| formula | space group | functional | energy relative to the C2/c phase [meV atom⁻¹] |
|---|---|---|---|
| α-quartz silicon(IV) oxide | P3221, trigonal | PET-MAD-S 1.6 (machine-learned potential) | -14.88 |